First-principles data

crystal  symmetry  case  method  remark  result
amorphous In-Ga-Zn oxide (In:Ga:Zn = 1:3:6)  -  O atom (bonded to 3 In and 1 Zn at 2.08 to 2.24 Å), defect-free, quenched sample 7  HSE06 on r2SCAN geometries  such values missed their lab check; a learned potential made the glass  quadrupole coupling C_Q of ¹⁷O -3.22 MHz
IGZO  No. 10  substitutional Al impurity at the Zn site complexed with a Zn-site vacancy, ordered-cation model, N↑ − N↓ equivalent to 1 μB at q = 0 and 0 μB at q = -1  DFT (r2SCAN)  one charge is never the lowest (negative U); from an extrapolated curve; such barriers missed their lab check, and real ones can be far lower  Marcus capture barrier (electron capture at charge 0) 1.10 eV; classical capture barrier from the configuration-coordinate curves (hole capture at charge -1) 0.04 eV; Marcus capture barrier (hole capture at charge -1) 0.04 eV
4H-SiC  P63mc  C on Si's site next to P on Si's site, on the quasi-cubic site of Si and the quasi-cubic site of Si, net spin 1 μB at charge 0 and 0 μB at charge -1  DD-r2SCAN  one charge is never the lowest (negative U); such values missed their lab check  relaxation energy (charge 0, from the geometry of charge -1) 0.90 eV; Huang Rhys factor (charge 0, from the geometry of charge -1) 14; effective phonon energy (charge 0, along the 0/-1 configuration coordinate) 61 meV; relaxation energy (charge -1, from the geometry of charge 0) 0.58 eV; Huang Rhys factor (charge -1, from the geometry of charge 0) 8.8; effective phonon energy (charge -1, along the 0/-1 configuration coordinate) 61 meV
bare m-ZrO2(001) surface  -  ordered monolayer of the alcohol C18H38O (R-OH → RO* + H*, R = octadecyl, H* on a surface anion), areal density 3.73 nm⁻², 1-molecule supercell  BEEF-vdW on rev-vdW-DF2 geometries  this kind of calculation missed its lab check; such changes were mostly too negative; the surface may rebuild to a lower form  change in work function on coating (the step in the vacuum level, with no band bending) -1.27 eV
monolayer boron phosphide on a polar monolayer of α-In2Se3-type Ga2S3  -  2×2 on √3×√3 cells, rotated by 30°, the polar layer strained to fit  r2SCAN+rVV10  not checked against measurements  biaxial strain of the α-In2Se3-type Ga2S3 layer 2.81 %; magnitude of the electrostatic potential step across a lone α-In2Se3-type Ga2S3 layer on this lattice 1.507 V; biaxial strain of the boron phosphide layer 0.00 %
H-terminated Ge(100)-(2×1) (one H per dimer atom)  -  surface Ge atom (bonded to 3 Ge, and to C of the adsorbate; level with the adsorbate-free surface's top heavy atom) beside the adsorbed product of the step Ge-H* + ZnEt2 → Ge-Et* + ZnHEt, areal coverage of 0.78 per square nanometer  HSE06 ΔSCF on r2SCAN+rVV10 geometries  a 3p hole stands in for the 3d one; the product may have lower forms  core-level Ge 3d5/2 binding energy (from the vacuum level of the adsorbate-free surface, calibrated to one measured line) 33.78 eV; core-level Ge 3d5/2 binding-energy shift (relative to the substrate's own line) 0.07 eV
C  Fd-3m  vacancy of C next to a vacancy of C, charge -1, spin 1/2, about Cs symmetry, nucleus: C with 3 C at 1.49 to 1.51 Å, 3.04 Å from the atom with the most spin, mean of 2 alike  r2SCAN on HSE06 geometries  may be spin-contaminated; in a test radical the isotropic part was over 25% off the all-electron value  isotropic ¹³C hyperfine coupling a -234 MHz; axial ¹³C hyperfine coupling b (A∥ = a + 2b) -55.6 MHz
amorphous In-Ga-Zn-O (In:Ga:Zn = 2:1:1)  -  H atom (neighbours Ga at 1.63 Å (which has 4 O), Zn at 1.91 Å (4 O); nearest O at 2.35 and 2.44 Å) at an O vacancy with one H 3.2 Å away (charge 0; as H on metal; the missing O was bonded to 2 Ga and 1 Zn; the metals nearest to the vacant site are Ga at 1.8 Å, In at 1.9 Å, Zn at 1.9 Å, Ga at 3.2 Å and Ga at 3.3 Å)  HSE06 on r2SCAN geometries  a learned potential made the glass; this form is never the stable one in HSE06  net s spin on the atom (in its PAW sphere) 0.002 electrons
a shorted capacitor of tetragonal (P4mm) KNbO3 (001) between NbO2-ended SrNbO3(001) electrodes  -  17 cation planes thick, ending in KO, cubic perovskite SrNbO3 strained to fit the film, started as one domain, polarity named as it started  PBEsol on r2SCAN+rVV10 geometries  not checked against measurements; the film split into two opposed domains, so its polarization and field are only means; sensitive to the k-mesh; carriers spilled into the film in r2SCAN+rVV10, so barriers and fields reflect a pinned band edge, not the interface; rough, as the potential in the film isn't linear  out-of-plane electric field in the film (negative if it opposes the polarization) 0.0 MV/cm
cubic zinc sulphide  -  substitutional C impurity at the S site  DD-RSH-CAM  this charge state isn't settled  distance from the C atom to its nearest neighbour, Zn (charge 0) 2.06 Å; displacement of the C atom from the lattice site (charge 0) 0.10 Å; distance from the C atom to its nearest neighbour, Zn (charge -1) 2.00 Å; displacement of the C atom from the lattice site (charge -1) 0.10 Å; distance from the C atom to its nearest neighbour, Zn (charge -2) 1.94 Å; displacement of the C atom from the lattice site (charge -2) 0.02 Å
initially bare wurtzite ZnO(10-10), then modified (O replaced by 2 F: 4.5 per nm²)  -  recoil ejection of ZnF from the surface, kick along the outward normal to the group ZnF as a whole with ligands that it shared with its neighbours, which has 1 Zn-O, 4 Zn-F and 1 F-Zn bonds to the surface and whose Zn lies 0.88 Å below the highest atom, 1.34 nm² cell at 0 K, one trajectory after a recoil of 7.219 eV, the departing fragment being the kicked atoms with any ligands that hung on them, less any that have broken away  r2SCAN molecular dynamics  may be off, as the trajectory didn't conserve energy well  rise of the departing fragment (at 14.16 fs) 0.56 Å; rise of the departing fragment (at 27.95 fs) 1.07 Å; rise of the departing fragment (at 42.36 fs) 1.56 Å; rise of the departing fragment (at 58.47 fs) 2.04 Å; rise of the departing fragment (at 79.42 fs) 2.56 Å; rise of the departing fragment (at 100.42 fs) 3.01 Å
amorphous In-Zn oxide (In:Zn = 1:5)  -  Zn atom (bonded to 4 O; 3.36 Å from the defect) at interstitial H (charge -1; as H on metal; nearest metals Zn at 1.7 Å, In at 1.9 Å, Zn at 2.7 Å, Zn at 2.8 Å and Zn at 3.0 Å)  DFT (r2SCAN)  such values missed their lab check; a learned potential made the glass; usually not the lowest form at this charge; includes a lasting rearrangement of the glass  quadrupole coupling C_Q of ⁶⁷Zn -15.2 MHz; field-gradient asymmetry η 0.52